Simulation summary

At the r²SCAN level, Co₃Ge₂Si (No. 1) shows a Si 3p orbital occupancy per atom of 2.8 and a band center ε_3p − EF of occupied Si states of -5.05 eV. At the r²SCAN+rVV10 level, KUOS₂ (No. 11) shows an absolute value of the nuclear quadrupole coupling constant of oxygen of 0.594 MHz and a frequency of the uppermost O NQR line of 0.178 MHz. According to r²SCAN, RhPd₃Si₄ (No. 6) has an unscreened free-electron (Drude) plasma energy of 4.63 eV, a lowest of the three principal unscreened plasma energies of 3.38 eV, a lowest bulk plasmon energy of 20.16 eV, a solar-weighted absorptance of an optically thick sample of 50 %, a visible light transmittance of a 10 nm film of 27 % and a hyperbolic bandwidth of 0.00 eV. At the r²SCAN level, La₅Ir₄Sn₁₀ (No. 127) shows a ⟨V_Bader⟩(La) of 23.2 Å³, a ⟨V_Bader⟩(Ir) of 25.9 Å³ and a ⟨V_Bader⟩(Sn) of 25.6 Å³. At the r²SCAN level, K₃NpZr₂S₆ (No. 12) shows a closest Zr–S contact distance of 2.61 Å, a closest Np–S contact distance of 2.78 Å and a closest K–S contact distance of 3.05 Å. According to r²SCAN, Sr₂LaPd₄Ge₄ (No. 71) has a hyperbolic bandwidth of 0.00 eV and an average interband dielectric loss factor ε″ over the 800–2500 nm band of 31. According to r²SCAN+U, Fe(SeO₃)₂ (No. 14) has a shear modulus of 19.7 GPa, an elastic modulus of 47.9 GPa, a Poisson's ratio of 0.22, a crystal density of 3.86 g/cc, a bulk modulus −V(∂P/∂V) of 24.4 GPa and a universal elastic anisotropy (AU) of 4.8. At the r²SCAN level, Ca₃Cu₂Sn₄ (No. 12) shows a Cu 3d orbital occupancy per atom of 9.8, a band center ε_3d − EF of occupied Cu states of -3.09 eV, a Sn 5s orbital occupancy per atom of 1.6, a band center ε_5s − EF of occupied Sn states of -7.21 eV, a Sn 5p orbital occupancy per atom of 3.4 and a band center ε_5p − EF of occupied Sn states of -2.22 eV. At the r²SCAN+rVV10 level, Ra₂MgCl₆ (No. 14) shows a Cl 3p orbital occupancy per atom of 5.8 and a centroid of the occupied Cl 3p PDOS (E_VBM = 0) of -1.20 eV. According to r²SCAN+U, CoAsO₄ (No. 109) has a K0 of 246 GPa. At the r²SCAN level, Ca₈Au₂N₃ (No. 12) shows an ε″ (interband, 3 eV) of 6.9 and an ε″ (interband, 5 eV) of 3.3. At the r²SCAN level, Y₃IrIn₅ (No. 189) shows an average interband dielectric loss factor ε″ over the 800–2500 nm band of 25. According to r²SCAN, CaLa2Ag9 (R-3m) has a real part of the dielectric constant at a wavelength of 633 nm of -13 and an imaginary part of the relative permittivity at 633 nm of 13. At the r²SCAN level, YAcNpO₆ (No. 163) shows a Np spin moment magnitude (with SOC) of 0.94 μB and a total spin moment (SOC included) of 0.94 μB per formula unit. At the r²SCAN level, Zr₄WZn₃ (No. 123) shows a volume-normalised absorption cross-section of a small spherical particle in water over 400–700 nm of 12 μm²/μm³ and a volume-normalised absorption cross-section of a small spherical particle in water over 700–1350 nm of 5.5 μm²/μm³. According to r²SCAN, HoCoC₂ (No. 38) has a cell volume per atom of 11.7 Å3/atom. At the r²SCAN level, Ni₉Al₃C (No. 123) shows a volume-normalised absorption cross-section of a small spherical particle in water over 400–700 nm of 21 μm²/μm³ and a volume-normalised absorption cross-section of a small spherical particle in water over 700–1350 nm of 3.6 μm²/μm³. According to HSE, Rb₂PaI₂Cl₄ (No. 139) has a theoretical minimum direct energy gap of 3.35 eV. At the r²SCAN level, Cu₂CdSiTeSe₃ (No. 8) shows a CBM effective mass of 0.12 m0. According to r²SCAN, Y11Ir4In9 (Cmmm) has a density of states at the Fermi level of 0.51 per eV per atom. At the HSE level, C6H13N3O11P2Zn2 (P-1) shows a theoretical bandgap of 6.08 eV. At the r²SCAN level, Mg₃Au₄In (No. 123) shows a color coordinate L* of 94, an a* value of -1, a yellowness (b*) of 1 and a chroma (C*ab) of 1. According to r²SCAN, Hf₂VCr₃ (No. 166) has a cell volume per atom of 15.5 Å3/atom. At the r²SCAN+U shifted to the HSE06 gap level, Ag₄MgMo₂Te₈O₂₄ (No. 1) shows a static index of refraction (electronic only) of 2.24, an ion-clamped dielectric constant of 5.02, a real refractive index (589 nm) of 2.35, a long-wavelength birefringence of 0.143, a Δn at 589 nm of 0.159 and a direct-transition absorption onset at α = 1 × 10⁴ cm⁻¹ of 2.98 eV.